At the hybrid DFT (HSE06) level, monoclinic MgO5SrZn3 (Cm) shows a computed band gap of 3.15 eV.

At the WC level, a (101) slab of tetragonal Bi2CaF8 (I4/mmm) (10.0 Å film) shows an ionization energy of 7.74 eV.

At the MACE-MPA-0 (machine-learned potential) level, a zinc atom occupying a gallium lattice site (Zn_Ga) (site 3 of 7) in monoclinic Ga7P5Sb2 (Cm) (1 in 21) shows a substitution energy of 0.07 eV.

At the DFT (r2SCAN) level, a cadmium atom occupying a gallium lattice site (Cd_Ga) in tetragonal BaFGaO4Sr2 (I4/mcm) (1 in 4) shows a computed widest gap near the Fermi level of 4.214 eV and a computed gap between filled and empty levels of 0.000 eV.

At the PBEsol+DMFT level, monoclinic Hf3N7Ti2Zr2 (C2/m) shows a largest lasting moment of a d shell in the paramagnet of 0.168 μB and a largest instantaneous moment of a d shell of 1.448 μB.

At the SCAN+rVV10 level, a neutral hafnium-on-potassium antisite (Hf_K) in cubic HfK2O6Po (Fm-3m) (30-atom cell, from the pure elements) (remark: doubtful: it includes the strain energy of another functional's geometry) shows a formation energy of -2.30 eV.

According to MACE-MPA-0 (machine-learned potential), tetragonal Ir3Rh5 (P4/mmm) has a formation energy of -0.01 eV/atom.

According to BLYP, a (100) slab of orthorhombic AlGa2Hf2 (Fdd2) (11.6 Å film) (remark: doubtful: it includes the strain energy of another functional's geometry) has a surface energy of 1.11 J/m2.

At the PBEsol+DMFT level, a (11-20) slab of trigonal CdCrIO6 (P312) (10.2 Å film) (remark: not the ground state) shows a largest lasting moment of a d shell in the paramagnet of 2.901 μB and a largest instantaneous moment of a d shell of 3.056 μB.

At the r2SCAN+rVV10 level, a (100) slab of tetragonal IrNi2Rh (I-4m2) (7.2 Å film) shows a surface energy of 3.14 J/m2.

At the HSEsol level, a (010) slab of orthorhombic Ag2BrCl (Fmm2) (11.8 Å film) shows an electron affinity of 4.00 eV.

According to HSEsol, a (110) slab of orthorhombic CoIr3Si2 (Pmc2_1) (10.4 Å film) (remark: doubtful: it includes the strain energy of another functional's geometry) has a surface energy of 2.66 J/m2.

At the GAM level, monoclinic CoNb3Ru5Ta (Cm) shows a density of states within about 0.4 eV of the Fermi level of 0.674 states/eV per atom.

At the HSEsol level, monoclinic KO6Pb2Ru (P2_1/c) shows a density of states within about 0.4 eV of the Fermi level of 0.141 states/eV per atom, a spin polarisation near the Fermi level of -29.89 % and a largest spin moment on one atom of 1.453 μB.

According to MS-B86bl, Hf2Ti4In3 (C2/m) (remark: doubtful: it includes the strain energy of another functional's geometry) has a formation energy of -0.18 eV/atom.

According to DFT (r2SCAN), Se substituting for P (site 5 of 5) in Ga5Al3P5As3 (Pm) (1 in 10) has a lattice constant a of 8.001 Å, a lattice constant b of 3.918 Å, a lattice constant c of 11.15 Å, a mean distance from the doped site to its 4 nearest neighbours of 2.536 Å and a change in volume per atom of 1.094 %.